{"compound": "Ge2SnTe3S", "space_group": "Cm", "method": "LDA", "DOS near EF (about ±0.4 eV) [states/eV per atom]": 0.379}
{"compound": "hexagonal TiB2", "method": "WC", "DOS near EF (about ±0.4 eV) [states/eV per atom]": 0.140}
{"compound": "CeFeCoP2", "space_group": "I-4m2", "method": "GGA-PBEsol", "remark": "doubtful", "DOS near EF (about ±0.4 eV) [states/eV per atom]": 1.728, "Γ-point frequency of the computational cell's topmost phonon branch [cm-1]": 413.4}
{"compound": "NbSnS4", "space_group": "P2/m", "method": "rVV10", "DOS near EF (about ±0.4 eV) [states/eV per atom]": 0.368, "Γ-point frequency of the computational cell's topmost phonon branch [cm-1]": 320.2}